Na16SbSe15 in P3m1; DFT-LDA (remark: doubtful: the moment doesn't fit the electron count, so bands are partly filled on this k-mesh); calculated gap between filled and empty levels: 0.000 eV
ordered Sn<sub>0.25</sub>Si<sub>0.25</sub>Ge<sub>0.5</sub> in #6; HSE; calculated gap between filled and empty levels: 0.074 eV
SnSi<sub>13</sub> in #119, neutral H interstitial defect (H<sub>i</sub>), calculated in a cell of 28 atoms; GGA-PBEsol; calculated gap between filled and empty levels: 0.000 eV
Pb<sub>3</sub>S<sub>2</sub>Se in #15; GGA-PBEsol; calculated gap between filled and empty levels: 0.195 eV